crystal & space group & theory & ΔHf [eV per atom] \\
\hline
CaMg3Ag2 & P6/mmm & DFT (r2SCAN) & -0.2 \\
Y10B2Br15 & P-1, no. 2 & r²SCAN+rVV10 & -1.8 \\
La2CoRhO6 & P21/c, no. 14 & r²SCAN+U & -2.5 \\
SrPbCr2O8 & P-3m1 & DFT (r2SCAN) & -2.1 \\
BaMg4Ag & Pmma, no. 51 & DFT (r2SCAN) & -0.1 \\
C10H12CuN2O8S2 & P21/c, no. 14 & r²SCAN+rVV10 & -0.5 \\
C14H15ClCuN2O7 & P-1, no. 2 & r²SCAN+rVV10 & -0.4 \\
Cr2NiRh5 & I4/mmm, no. 139 & DFT (r2SCAN) & -0.1 \\